DFT results

bare W(110), reaction [I]* + HfCl4 → Cl* + [I]HfCl3* at a full inhibitor layer of iodoethane (bound by EtI → C2H4* + I* + ½ H2; 2.7 per nm²), less one molecule per cell,, 1.48 nm² cell; r2SCAN+rVV10 (remark: not checked against measurements; the reference layer relaxed to a lower form); transition-state energy (relative to the separated reactants): -1.52 eV; activation barrier (from the adsorbed state): 0.49 eV; reaction energy (from the separated reactants to the adsorbed products): -2.31 eV; reaction energy (from the separated reactants to the separated products): 1.29 eV
amorphous Si$_{3}$N$_{4}$ with 4.3×10¹⁴ cm⁻² NH$_{2}$ and 4.3×10¹⁴ cm⁻² NH, reaction N-H* + HfCp(NMe2)3 → N-Hf(C5H5)(NMe2)2* + HNMe2 (HfCp(NMe2)3 = (cyclopentadienyl)tris(dimethylamido)hafnium) at a full inhibitor layer of acetic acid (bound by AcOH + NH2* → C2H3O2* + NH3; 4.3 per nm²), simulation cell cross-section 1.16 nm²; rev-vdW-DF2//r2SCAN+rVV10 (remark: not checked against measurements; from a constrained structure, not a true saddle; its edge-sharing tetrahedra may be unusually reactive; one patch of a glass that a learned potential made; the slab has a lower form); transition-state energy (relative to the separated reactants): 1.46 eV; activation barrier (from the adsorbed state): 2.22 eV; shift of the transition-state energy by the inhibitor (inhibited less uninhibited surface, each at its best site): 1.76 eV